When Ag2BC11F10 [Cm] (middle pair) is calculated with r2SCAN+D3(BJ), the d$_{min}$(B–B) is 2.706 Å.